Ta7Cr6 in R-3m was studied in MACE-MPA-0 (machine-learned potential) (remark: without LO-TO splitting), where its highest zone-center phonon frequency equals 250 cm⁻¹.